* Si (001) (2×1 phase, H-capped elsewhere), band of the antisymmetric Si-H stretch of SiH3 bonded to Si (2 modes per cell) at the reacting site after the step Si2H6(g) → SiH3* + SiH3* (at the two atoms of one dimer (bare Si and bare Ge)), cell area 2.4 nm²: r²SCAN+rVV10 (remark: not checked against measurements; this method's intensities are noisy on Si and Ge, and weak ones by twofold or more; the product may have lower forms) integrated IR absorption intensity per cell, polarised along the surface normal 13 km/mol
* Q³ α-cristobalite SiO₂(101) surface (4.9 SiOH nm⁻²), band of the antisymmetric Si-C stretch of CH3 bonded to Si (mixed with the skeletal bend at Si bonded to two C, Cl and O; rock of CH3 bonded to Si; one mode per cell) at the reacting site after the step O-H* + SiMe3Cl → O-SiMe2Cl* + CH4, cell area 1.6 nm²: GGA-PBEsol (remark: not checked against measurements; the product may have lower forms) integrated IR absorption intensity per cell, polarised along the surface normal 0.6 km/mol